DFT results

BiO4Sc (Cmmm, orthorhombic), interstitial H (H_{i})
functional: DD-RSH-CAM
(+1/0) charge transition level above the VBM: 2.65 eV
(+1/0) charge transition level below the CBM: 0.01 eV

Bi4In2S9 (P-3c1, trigonal), S antisite on the In site (S_{In})
functional: DD-RSH-CAM
(+1/−1) charge transition level above the VBM: 0.64 eV
(+1/−1) charge transition level below the CBM: 0.60 eV

PrErH2Cl4 (P-6m2), Mg on Er's site
functional: HSE
remark: 4f levels left out
(+1/−1) charge transition level above the VBM: 2.36 eV
(+1/−1) charge transition level below the CBM: 2.64 eV

CsLiHgTe2 (I-4m2), Hg on Cs's site
functional: r²SCAN+rVV10 with HSE06 band edges
remark: further charges may be stable
(+1/−1) charge transition level above the VBM: 0.34 eV
(+1/−1) charge transition level below the CBM: 1.16 eV

Mg4N4Zr (P-1, triclinic), Al-on-Zr substitution (Al_{Zr})
functional: HSE
(0/−1) charge transition level above the VBM: 0.68 eV
(0/−1) charge transition level below the CBM: 1.73 eV

barium indate (Ima2, orthorhombic), N-on-O substitution (N_{O}), site 4b at 0.25 0.63 0.37
functional: r²SCAN with HSE06 band edges
(0/−1) charge transition level above the VBM: 1.41 eV
(0/−1) charge transition level below the CBM: 0.77 eV

lutetium orthosilicate (P2_1/c, monoclinic), P-on-Si substitution (P_{Si})
functional: DD-RSH-CAM
(+1/−1) charge transition level above the VBM: 6.42 eV
(+1/−1) charge transition level below the CBM: 1.58 eV

Th2O(PO4)2 (Cmce), interstitial Th
functional: r²SCAN with HSE06 band edges
(+4/+2) charge transition level above the VBM: 3.22 eV
(+4/+2) charge transition level below the CBM: 3.73 eV
(+2/+1) charge transition level above the VBM: 5.17 eV
(+2/+1) charge transition level below the CBM: 1.78 eV